r2SCAN+rVV10 run on Cs2Cd2Po2S (C2/m) finished: average volume per atom = 38.4 Å³ per atom
r2SCAN meta-GGA run on Y4NiGe8 (Pmm2) finished: average volume per atom = 20.2 Å³ per atom
r2SCAN+U+rVV10 run on Cs2CoI5 (I4mm) finished: CBM effective mass = 1.10 m0
r2SCAN+rVV10 run on Na3Tl3HgCl8 (R-3m) finished: energy above the ground-state hull = 43 meV atom⁻¹, E_coh per atom = 2.93 eV per atom, ρ_calc = 4.67 g/cc, energy of formation including the spin-orbit interaction = -1.444 eV per atom
r2SCAN+rVV10 run on C18H20Au2N8 (P-1) finished: E_form = -0.01 eV per atom
HSE06 hybrid DFT run on Y4MgS7 (Cm) finished: calculated E_g (direct) = 2.29 eV, calculated E_g^SOC = 1.82 eV
r2SCAN meta-GGA run on IrAuZn (P4/nmm) finished: Ir 5d projected DOS at the Fermi level (states/eV per Ir atom) = 1.38, Au 5d projected DOS at the Fermi level (states/eV per Au atom) = 0.055, Zn 3d projected DOS at the Fermi level (states/eV per Zn atom) = 0.016
r2SCAN+rVV10 shifted to the HSE06 gap run on C24H30N4O6P2 (P-1) finished: direct-transition absorption onset at α = 1 × 10⁴ cm⁻¹ = 4.00 eV, calculated onset–gap separation (E_onset − E_gap) = 0.04 eV, direct-transition absorption onset at α = 10 × 10⁴ cm⁻¹ = 4.09 eV, absorption coefficient at 589 nm from direct transitions = 0.00 per μm, maximum theoretical PV efficiency for a 0.5-micrometer-thick absorber (direct absorption only) = 0.0 %
r2SCAN+rVV10 run on La6RhSe3S2 (C2/m) finished: L* (CIELAB colour) = 54, CIE a* = 8, CIELAB b* = -12, chroma in the CIE L*a*b* colour space = 14
r2SCAN+rVV10 run on Sb(SO4)2 (P-3m1) finished: average QTAIM atomic volume of Sb = 11.4 Å^3, average QTAIM atomic volume of S = 3.5 Å^3, average QTAIM atomic volume of O = 15.6 Å^3
r2SCAN meta-GGA run on CsCoHfS3 (P21/m) finished: mean energy of the filled sulfur 3p states measured from the valence band edge = -3.77 eV
HSE06 hybrid DFT run on K3CoRh2Se6 (C2/m) finished: calculated E_g (direct) = 1.96 eV, calculated E_g^SOC = 1.71 eV
r2SCAN meta-GGA run on BaSrO2 (R-3m) finished: Sr NQCC (absolute value) = 20.1 MHz, frequency of the uppermost Sr NQR line = 3.35 MHz, electric field gradient V_zz at O = -0.079 ×10²¹ V/m², electric field gradient asymmetry η at the oxygen nucleus = 0.00, O NQCC (absolute value) = 0.049 MHz, frequency of the uppermost O NQR line = 0.015 MHz
r2SCAN+rVV10 run on Bi3Te4 (Cmmm) finished: volume-normalised absorption cross-section of a small spherical particle in water over 400–700 nm = 12 μm²/μm³, volume-normalised absorption cross-section of a small spherical particle in water over 700–1350 nm = 4.7 μm²/μm³
r2SCAN shifted to the HSE06 gap run on Y3InS6 (Cmc21) finished: a-axis refractive index at 589 nm = 2.56, b-axis refractive index at 589 nm = 2.52, index of refraction along c at a wavelength of 589 nm = 2.61
r2SCAN meta-GGA run on Sc4PTeSe2 (P2/m) finished: Im ε_inter at ħω = 0.5 eV = 34, Im ε_inter at ħω = 0.75 eV = 8.7, Im ε_inter at ħω = 1 eV = 5.9, Im ε_inter at ħω = 1.25 eV = 9.4, Im ε_inter at ħω = 1.5 eV = 13, Im ε_inter at ħω = 2 eV = 5.7
HSE06 hybrid DFT run on TaTcIrGa (F-43m) finished: calculated VBM–CBM gap = 0.20 eV
r2SCAN meta-GGA run on La2Rh4GeSi3 (P-4m2) finished: maximum ρλ over the transport axes = 52.9 ×10⁻¹⁶ Ω m²
r2SCAN meta-GGA run on FeCoAl (P3m1) finished: E_form = -0.29 eV per atom
r2SCAN meta-GGA run on LaY2ZrO (P4/mmm) finished: L* (CIELAB colour) = 82, CIE a* = -2, CIELAB b* = 4, chroma in the CIE L*a*b* colour space = 4
r2SCAN+rVV10 run on Ag2(SO4)F (C2) finished: shear modulus = 23.3 GPa, Young's modulus E = 62.5 GPa, negative ratio of transverse to axial strain = 0.34, ρ_calc = 5.50 g/cc, bulk modulus of elasticity = 60.9 GPa, elastic anisotropy (universal index) = 1.4
HSE06 hybrid DFT run on CsAgBrF (P63mc) finished: calculated E_g (direct) = 3.38 eV, calculated E_g^SOC = 3.35 eV
r2SCAN+rVV10 run on AuAsO2 (C2) finished: average volume per atom = 17.2 Å³ per atom
r2SCAN meta-GGA run on CaLaPt4Sn2 (P-6m2) finished: La NQCC (absolute value) = 41.1 MHz, frequency of the uppermost La NQR line = 8.81 MHz, electric field gradient V_zz at Sn = 15.5 ×10²¹ V/m², electric field gradient asymmetry η at the tin nucleus = 0.00
r2SCAN meta-GGA run on Nd3TaO7 (C2221) finished: Pugh's ratio B/G = 1.80, longitudinal elastic wave velocity (v_l) = 5.70 km/s, shear-wave speed c_s = 3.22 km/s, Debye-averaged speed of sound = 3.58 km/s, Debye temperature = 435 K, lower limit of lattice thermal conductivity = 1.1 W/(m·K)
HSE06 hybrid DFT run on T′-lanthanum cuprate finished: calculated E_g (direct) = 2.63 eV
r2SCAN meta-GGA run on Ti4ZnSbN2 (P-6m2) finished: unscreened Drude plasma frequency ħω_p = 3.38 eV, minimum unscreened plasma energy over polarizations = 1.90 eV, lowest plasmon excitation energy = 16.10 eV, −Re(ε)/Im(ε) at a wavelength of 633 nm = 0.07, solar absorptance of an opaque sample = 40 %, T_vis of a 10 nm film = 21 %
r2SCAN meta-GGA run on AgScS2 (C2/m) finished: electron effective mass at 23° from the normal to the ab plane = 0.53 m0, electron effective mass along b = 0.76 m0, effective electron mass m*_e (∥ [10−1]) = 1.0 m0
r2SCAN+rVV10 run on RbGaBr3 (P21/c) finished: energy above the ground-state hull = 0.0 meV atom⁻¹, E_coh per atom = 3.05 eV per atom, ρ_calc = 3.76 g/cc
r2SCAN+rVV10 run on La4Sb2N2S (C2/m) finished: elastic modulus c44 = 44.3 GPa, elastic modulus c55 = 13.6 GPa, elastic modulus c66 = 42.4 GPa, elastic modulus c15 = 17.2 GPa, elastic modulus c25 = 1.3 GPa, elastic modulus c35 = 3.1 GPa
r2SCAN+rVV10 run on K(NH3)2I (C2/c) finished: energy above the ground-state hull = 6 meV atom⁻¹, E_coh per atom = 3.22 eV per atom, ρ_calc = 2.37 g/cc, energy of formation including the spin-orbit interaction = -0.622 eV per atom
r2SCAN meta-GGA run on Na2YbWO4(PO4) (Ibca) finished: average volume per atom = 14.1 Å³ per atom